Simulation summary

Q: What does hybrid DFT (HSE06) give for Nb on C's site in C in Fd-3m (charge 0, spin 1/2, about D2d symmetry, nucleus: C with 4 C at 1.50 to 1.56 Å, 2.57 Å from the atom with the most spin, mean of 4 alike)?
A: The principal ¹³C hyperfine value (smallest in size) is 0.65 MHz, the principal ¹³C hyperfine value (middle in size) is -1.22 MHz, the principal ¹³C hyperfine value (largest in size) is -2.09 MHz and the core-polarization part of the isotropic ¹³C hyperfine coupling is -0.15 MHz.